Calculated properties

NaMgAs (P4/nmm, no. 129) by DFT (r2SCAN) → phonon thermal conductivity along the c axis at 300 K from r2SCAN Boltzmann transport calculations 1.50 W/m·K